DFT results

| Compound | Space group | Case | Theory | Remark | Result | observed |
|---|---|---|---|---|---|---|
| orthorhombic Lu2RaO4 | Cmcm | - | PBE0 | - | static dielectric constant ε0 21.5 | - |
| Ba2Mo3O10 | C2/m | - | r2SCAN+U, with HSE06's ε∞ | - | wavenumber of the highest vibrational mode at the Brillouin zone center with TO–LO splitting 874 1/cm; width of the negative-permittivity region between 770 and 1250 cm⁻¹ 0 1/cm | - |
| (112)-oriented tetragonal CuBi2O4 surface | P4/ncc | - | r2SCAN+rVV10 | - | surface energy 0.81 J/m^2 | - |
| (0001)-oriented rhombohedral Sc3N2 surface | R-3m | - | r2SCAN | - | vacuum work function 3.67 eV | - |
| tetragonal Hf4CN | I41md | - | r2SCAN, with independent particles | - | film k at 365 nm 1.73; optical constant n of the film at a wavelength of 365 nm 2.57 | - |
| KInTe2 | I4/mcm | - | G0W0@r2SCAN (with r2SCAN's spin-orbit coupling added) | - | calculated smallest direct gap from G0W0 with spin-orbit coupling 2.40 eV; calculated energy of the minimum direct gap above Eg in G₀W₀ with SO coupling 0.36 eV | - |
| orthorhombic SnSe2 | Fdd2 | wavelength: 470, thickness: 400, diameter: 20, bias: 0.8, gap: HSE06, bands: semilocal, shift: -0.28 | HSE06, with r2SCAN's spin-orbit correction and a shift set by hand | with an input set by hand | calculated photodiode Eg 2.08 eV | - |
| tetragonal Zn2TeSe | P-4m2 | - | PBEsol, with HSE06's band energies | - | n-type weighted mobility μn(md*/m0)^(3/2) 48 cm²/Vs; electron mobility μn parallel to c (tetragonal, trigonal or hexagonal symmetry) 960 cm²/Vs | - |
| monoclinic SnTe5 | P2/m | - | r2SCAN+U+rVV10 | - | formation energy from the elements -0.06 eV/atom | - |
| monoclinic MgAg2SiSe4 | Pc | - | HSE06 | - | calculated bandgap energy 2.32 eV | - |
| hexagonal Hf2CSe | P63/mmc | - | r2SCAN+rVV10 | - | G-modulus 123 GPa; elastic modulus (E) 297 GPa | - |
| monoclinic CuY4Te8 | Pc | - | r2SCAN+rVV10 | - | mean atomic volume 29.2 Å³ per atom | - |
| monoclinic Ga2Ca3P4 | C2/c | - | r2SCAN | - | r2SCAN phonon thermal conductivity in the a direction at 300 K from Boltzmann transport theory 2.21 W/(m K); lattice thermal conductivity along the b axis at 300 K (BTE, r2SCAN) 2.24 W/(m K); lattice thermal conductivity along [001] at 300 K obtained by solving the BTE with r2SCAN force constants 1.90 W/(m K); cutoff MFP giving half of the total lattice thermal conductivity at 300 K by the BTE with the r2SCAN meta-GGA 30.6 nm; isotropic average of the lattice thermal conductivity tensor at 300 K without isotopic disorder (phonon Boltzmann equation, r2SCAN meta-GGA) 2.12 W/(m K); four-phonon scattering fraction for heat-carrying modes at 300 K from the Boltzmann transport equation with r2SCAN 14.3 % | - |
| monoclinic Mg2Si5N8 | Cc | temperature: 300, grain: 1 | r2SCAN | - | phonon thermal conductivity κph in the direction where it is highest, from the Boltzmann equation with r2SCAN at 300 K 11.64 W/(m K); isotropic average of the lattice thermal conductivity tensor at 300 K without isotopic disorder (phonon Boltzmann equation, r2SCAN meta-GGA) 9.06 W/(m K); four-phonon scattering fraction for heat-carrying modes at 300 K from the Boltzmann transport equation with r2SCAN 10.0 %; cutoff MFP giving half of the total lattice thermal conductivity at 300 K by the BTE with the r2SCAN meta-GGA 178.6 nm; r2SCAN phonon thermal conductivity in the a direction at 300 K from Boltzmann transport theory 9.62 W/(m K); lattice thermal conductivity along the b axis at 300 K (BTE, r2SCAN) 6.60 W/(m K) | - |
| Zr9TiIn2 | P4/mmm | - | isotropic Eliashberg theory in r2SCAN | - | superconducting Tc within the isotropic approximation to Eliashberg theory 4.0 K | - |
| triclinic Y13Gd3O24 | P1 | - | r2SCAN, with HSE06's ε∞ | - | static dielectric constant ε0 12.8 | - |
| cubic Pt3Ce | Pm-3m | - | r2SCAN | - | formation energy from the elements -1.01 eV/atom | - |
| rhombohedral Mn2Ba3O8 | R-3m | - | r2SCAN | - | incompressibility 79 GPa | - |
| (01-12)-oriented rhombohedral Y8CN3 surface | R-3m | - | r2SCAN+rVV10 | - | surface energy 1.17 J/m^2 | - |
| tetragonal PtSr2N2 | I4/mmm | - | r2SCAN+rVV10 | - | magnetic moment 0.00 μB/atom | - |
| HgBeS2 | I-42d | - | r2SCAN | - | r2SCAN phonon thermal conductivity in the a direction at 300 K from Boltzmann transport theory 2.15 W/(m K); lattice thermal conductivity along the b axis at 300 K (BTE, r2SCAN) 2.15 W/(m K); lattice thermal conductivity along [001] at 300 K obtained by solving the BTE with r2SCAN force constants 1.80 W/(m K); cutoff MFP giving half of the total lattice thermal conductivity at 300 K by the BTE with the r2SCAN meta-GGA 18.9 nm; isotropic average of the lattice thermal conductivity tensor at 300 K without isotopic disorder (phonon Boltzmann equation, r2SCAN meta-GGA) 2.05 W/(m K); four-phonon scattering fraction for heat-carrying modes at 300 K from the Boltzmann transport equation with r2SCAN 25.0 % | - |
| CuZn2V2O8 | P-1 | - | Boltzmann equation in the hybrid HSE06 | - | fractional contribution of the wave-like channel to κph at T = 300 K (BTE, HSE06 force constants) 6.34 %; phonon ⟨Γ/ω⟩ at 300 K (HSE06, BTE) 2.54 % | - |
| monoclinic CuO | - | - | r2SCAN+U | - | volumetric mass density 6.22 g/cc; decomposition energy (negative if stable) 9 meV atom⁻¹ | density = 6.509 g/cm³ (tenorite, X-ray) |
| cubic Cd2Zr3O | P4132 | - | r2SCAN | - | G-modulus 70 GPa; elastic modulus (E) 178 GPa | - |
| STAS (TaAl3Sr3Si2O14) | - | - | r2SCANh | - | ε∞ 2.96; wavenumber of the lowest optical phonon at the Γ point 75 1/cm; wavenumber of the highest vibrational mode at the Brillouin zone center with TO–LO splitting 1063 1/cm | - |
| ZnIn2SnP4 | I-42m | - | r2SCAN | without LO-TO splitting | highest Γ-point phonon frequency 354 1/cm | - |
| triclinic CrCuO4 | P-1 | - | r2SCAN+U | - | r2SCAN+U BTE phonon MFP at 50% thermal conductivity accumulation at 300 K 18.8 nm; relative weight of four-phonon processes in the scattering of heat-conducting phonons at 300 K (r2SCAN+U Boltzmann transport) 14.8 %; normalised phonon thermal conductivity κph/κph,bulk at grain size d = 50 nm and T = 300 K (r2SCAN+U) 66.5 % | - |
| (112)-oriented tetragonal In2GeTe4 surface | I-4 | - | r2SCAN+rVV10 | may be polar | surface energy 0.30 J/m^2 | - |
| (01-15)-oriented rhombohedral Sn4Li3Se8 surface | R-3m | - | r2SCAN+rVV10 | - | surface energy 0.45 J/m^2 | - |
| rhombohedral Lu4Ba3O9 | R3 | - | Boltzmann equation in r2SCAN | - | r2SCAN BTE coherent share of κ_lat at 300 K 33.15 %; ratio of maximum to minimum directional lattice thermal conductivity at 300 K from the Boltzmann transport equation with the r2SCAN functional 1.08; minimum principal component of κph(300 K) from the BTE at the r²SCAN level 1.51 W/(m K); average relative linewidth ⟨Γ/ω⟩ at 300 K from the r2SCAN phonon Boltzmann equation 5.85 %; orientationally averaged κ_lat at 300 K from r2SCAN 1.55 W/(m K) | - |
| (111)-oriented cubic MgLa3N surface | Pm-3m | - | PBEsol | - | vacuum work function 3.11 eV | - |
| cubic RuMg2H6 | Fm-3m | - | r2SCAN with independent particles and HSE06's gap, at 589 nm | - | birefringence Δn at 589 nm for a photon energy below the direct gap 0.000; refractive index at 589 nm (for photon energies below the direct gap) 2.23 | - |